{"compound": "monoclinic In4Y2O9", "space_group": "Cm", "system": "biaxially strained by +1% in the (001) plane", "method": "PBEsol", "strain energy [meV/atom]": 1.987, "average in-plane stress (tensile positive) [GPa]": 2.726}
{"compound": "orthorhombic Pt5Mo3", "space_group": "Pmm2", "system": "uniaxial strain ε = +1.2% along [100]", "method": "PET-OMat-S (machine-learned potential)", "strain energy [meV/atom]": 1.258, "σ_uniaxial (tensile > 0) [GPa]": 2.165}
{"compound": "trigonal Si3GeSn2", "space_group": "P3m1", "system": "biaxially strained by -2% in the (0001) plane", "method": "GFN1-xTB (tight binding)", "strain energy [meV/atom]": 7.068, "average in-plane stress (tensile positive) [GPa]": -1.908}
{"compound": "orthorhombic Mo3ZrS8", "space_group": "Imm2", "system": "biaxially strained by -2% in the (010) plane", "method": "GFN1-xTB (tight binding)", "remark": "doubtful: it relaxed to a cell whose proportions differ from the given one's by over 8%", "strain energy [meV/atom]": 8.287, "average in-plane stress (tensile positive) [GPa]": -3.687}
{"compound": "wurtzite InSb", "space_group": "P63mc", "system": "+2.25% shear strain between [11-20] and [0001]", "method": "r2SCAN", "strain energy [meV/atom]": 0.929, "σ_shear [GPa]": 0.384}
{"compound": "orthorhombic NbKS3", "space_group": "Amm2", "system": "under uniaxial strain of -3.6% in the [001] direction, other dimensions fixed", "method": "PET-OMAD-S (machine-learned potential)", "strain energy [meV/atom]": 6.170, "σ_uniaxial (tensile > 0) [GPa]": -2.555}
{"compound": "Fe7Ni2", "space_group": "P-3m1", "system": "+3.6% biaxial strain in the (0001) plane, other dimensions held", "method": "rVV10", "strain energy [meV/atom]": 38.07, "average in-plane stress (tensile positive) [GPa]": 13.18}
{"compound": "Au", "space_group": "Fm-3m", "system": "+2.4% uniaxial strain along [110], other dimensions held", "method": "EAM (force field)", "strain energy [meV/atom]": 6.131, "σ_uniaxial (tensile > 0) [GPa]": 4.651}
{"compound": "cubic CoCa8", "space_group": "Fm-3m", "system": "under uniaxial strain of +1.5% in the [110] direction, other dimensions fixed", "method": "HSE06", "strain energy [meV/atom]": 1.012, "σ_uniaxial (tensile > 0) [GPa]": 0.517}
{"compound": "rhombohedral hexalithium uranate (Li6UO6)", "space_group": "R-3m", "system": "uniaxial strain ε = +1% along [1-100]", "method": "MACE-MPA-0 (machine-learned potential)", "strain energy [meV/atom]": 0.424, "σ_uniaxial (tensile > 0) [GPa]": 1.152}
{"compound": "orthorhombic Al3B4P5As2", "space_group": "Imm2", "system": "biaxially strained by -1.5% in the (010) plane", "method": "r2SCAN", "strain energy [meV/atom]": 6.051, "average in-plane stress (tensile positive) [GPa]": -4.198}
{"compound": "tetragonal dihafnium silicide (Hf2Si)", "space_group": "I4/mcm", "system": "uniaxial strain ε = +1.5% along [100]", "method": "PET-OMat-S (machine-learned potential)", "strain energy [meV/atom]": 2.333, "σ_uniaxial (tensile > 0) [GPa]": 2.729}